crystal & symmetry & method & result \\
\hline
Sc2Fe2SiP & Pmc21 & r²SCAN & current spin polarization along the optimal direction 0.0 %; largest altermagnetic splitting between spin-up and spin-down bands 0.00 eV; mean altermagnetic band splitting 0.000 eV; energy of the lowest non-altermagnetic order relative to the lowest altermagnetic order -22.7 meV per magnetic atom \\
tetragonal Br6 Cl1 Cs1 Mo2 & I4$_{1}$/amd & r2SCAN+U+rVV10 & current spin polarization along the optimal direction 0.0 %; largest altermagnetic splitting between spin-up and spin-down bands 0.00 eV; mean altermagnetic band splitting 0.000 eV; energy of the lowest non-altermagnetic order relative to the lowest altermagnetic order -1.4 meV per magnetic atom \\
monoclinic Ba1 Mo2 O12 P3 & Cc & r2SCAN+U & current spin polarization along the optimal direction 0.0 %; largest altermagnetic splitting between spin-up and spin-down bands 0.00 eV; mean altermagnetic band splitting 0.000 eV; energy of the lowest non-altermagnetic order relative to the lowest altermagnetic order -2.3 meV per magnetic atom \\
tetragonal F4 Li1 Ni1 & I4$_{1}$md & r2SCAN+U & current spin polarization along the optimal direction 0.0 %; largest altermagnetic splitting between spin-up and spin-down bands 0.00 eV; mean altermagnetic band splitting 0.000 eV; energy of the lowest non-altermagnetic order relative to the lowest altermagnetic order -21.1 meV per magnetic atom \\
monoclinic Ag1 F4 Zn1 & P2$_{1}$/c & r2SCAN+rVV10 & current spin polarization along the optimal direction 0.0 %; largest altermagnetic splitting between spin-up and spin-down bands 0.00 eV; mean altermagnetic band splitting 0.000 eV; energy of the lowest non-altermagnetic order relative to the lowest altermagnetic order -3.9 meV per magnetic atom \\
orthorhombic Co1 O4 Te1 & Pnc2 & r2SCAN+rVV10 & current spin polarization along the optimal direction 0.0 %; largest altermagnetic splitting between spin-up and spin-down bands 0.00 eV; mean altermagnetic band splitting 0.000 eV; energy of the lowest non-altermagnetic order relative to the lowest altermagnetic order -0.6 meV per magnetic atom \\
monoclinic Cr2 O11 Te4 & P2$_{1}$/c & r2SCAN+U & current spin polarization along the optimal direction 0.0 %; largest altermagnetic splitting between spin-up and spin-down bands 0.00 eV; mean altermagnetic band splitting 0.000 eV; energy of the lowest non-altermagnetic order relative to the lowest altermagnetic order -1.5 meV per magnetic atom \\
monoclinic Ca2 Cr1 Nb1 O6 & P2$_{1}$/c & r2SCAN+U & current spin polarization along the optimal direction 0.0 %; largest altermagnetic splitting between spin-up and spin-down bands 0.00 eV; mean altermagnetic band splitting 0.000 eV; energy of the lowest non-altermagnetic order relative to the lowest altermagnetic order -0.3 meV per magnetic atom \\
monoclinic Cr1 Mn1 O6 Sc2 & P2$_{1}$/c & r²SCAN & current spin polarization along the optimal direction 0.0 %; largest altermagnetic splitting between spin-up and spin-down bands 0.00 eV; mean altermagnetic band splitting 0.000 eV; energy of the lowest non-altermagnetic order relative to the lowest altermagnetic order -0.5 meV per magnetic atom \\
wurtzite manganese(II) oxide & - & r2SCAN+U & current spin polarization along the optimal direction 0.0 %; largest altermagnetic splitting between spin-up and spin-down bands 0.00 eV; mean altermagnetic band splitting 0.000 eV; energy of the lowest non-altermagnetic order relative to the lowest altermagnetic order -46.0 meV per magnetic atom \\
cubic Cs1 F6 Mn2 & Fd$\bar{3}$m & r²SCAN & current spin polarization along the optimal direction 0.0 %; largest altermagnetic splitting between spin-up and spin-down bands 0.00 eV; mean altermagnetic band splitting 0.000 eV; energy of the lowest non-altermagnetic order relative to the lowest altermagnetic order -104.1 meV per magnetic atom \\
szomolnokite (FeSO$_{4}$·H$_{2}$O) & - & r2SCAN+U & current spin polarization along the optimal direction 0.0 %; largest altermagnetic splitting between spin-up and spin-down bands 0.00 eV; mean altermagnetic band splitting 0.000 eV; energy of the lowest non-altermagnetic order relative to the lowest altermagnetic order -3.1 meV per magnetic atom \\
tetragonal Cu1 F6 K1 Mn1 & I$\bar{4}$m2 & r²SCAN & current spin polarization along the optimal direction 0.0 %; largest altermagnetic splitting between spin-up and spin-down bands 0.00 eV; mean altermagnetic band splitting 0.000 eV \\
tetragonal Cs1 F4 Fe1 & P4/nmm & r2SCAN+U & current spin polarization along the optimal direction 0.0 %; largest altermagnetic splitting between spin-up and spin-down bands 0.00 eV; mean altermagnetic band splitting 0.000 eV; energy of the lowest non-altermagnetic order relative to the lowest altermagnetic order -0.4 meV per magnetic atom \\
MgMn3Te4 & P-4m2 & r2SCAN+rVV10 & current spin polarization along the optimal direction 0.0 %; largest altermagnetic splitting between spin-up and spin-down bands 0.00 eV; mean altermagnetic band splitting 0.000 eV \\
orthorhombic Cl4 Mg1 Mn1 & P2$_{1}$2$_{1}$2 & r2SCAN+U & current spin polarization along the optimal direction 0.0 %; largest altermagnetic splitting between spin-up and spin-down bands 0.00 eV; mean altermagnetic band splitting 0.000 eV; energy of the lowest non-altermagnetic order relative to the lowest altermagnetic order -0.3 meV per magnetic atom \\
monoclinic Cl7 Mn1 W1 & C2/m & r2SCAN+rVV10 & current spin polarization along the optimal direction 0.0 %; largest altermagnetic splitting between spin-up and spin-down bands 0.00 eV; mean altermagnetic band splitting 0.000 eV \\
Mn2TlAsTe & P4/mmm & r²SCAN & current spin polarization along the optimal direction 0.0 %; largest altermagnetic splitting between spin-up and spin-down bands 0.00 eV; mean altermagnetic band splitting 0.000 eV; energy of the lowest non-altermagnetic order relative to the lowest altermagnetic order -3.2 meV per magnetic atom \\
MgMn4Te5 & C2221 & r2SCAN+rVV10 & current spin polarization along the optimal direction 0.0 %; largest altermagnetic splitting between spin-up and spin-down bands 0.00 eV; mean altermagnetic band splitting 0.000 eV; energy of the lowest non-altermagnetic order relative to the lowest altermagnetic order -10.5 meV per magnetic atom \\
monoclinic Cl1 Fe1 Li1 Mo1 O4 & P2$_{1}$/m & r2SCAN+U & current spin polarization along the optimal direction 0.0 %; largest altermagnetic splitting between spin-up and spin-down bands 0.00 eV; mean altermagnetic band splitting 0.000 eV \\
tetragonal Ge2 Mg1 Mn2 Sr1 & P4/nmm & r²SCAN & current spin polarization along the optimal direction 26 %; largest altermagnetic splitting between spin-up and spin-down bands 0.48 eV; mean altermagnetic band splitting 0.090 eV; energy of the lowest non-altermagnetic order relative to the lowest altermagnetic order 0.4 meV per magnetic atom \\
orthorhombic Cs1 Mn1 Te3 Y1 & Cmcm & r2SCAN+rVV10 & current spin polarization along the optimal direction 0.0 %; largest altermagnetic splitting between spin-up and spin-down bands 0.00 eV; mean altermagnetic band splitting 0.000 eV \\
CsMn2SbO & I4mm & r2SCAN+rVV10 & current spin polarization along the optimal direction 0.0 %; largest altermagnetic splitting between spin-up and spin-down bands 0.00 eV; mean altermagnetic band splitting 0.000 eV; energy of the lowest non-altermagnetic order relative to the lowest altermagnetic order -10.7 meV per magnetic atom \\
monoclinic Cl1 Cr2 F5 & C2 & r2SCAN+U & current spin polarization along the optimal direction 0.0 %; largest altermagnetic splitting between spin-up and spin-down bands 0.00 eV; mean altermagnetic band splitting 0.000 eV; energy of the lowest non-altermagnetic order relative to the lowest altermagnetic order -1.8 meV per magnetic atom \\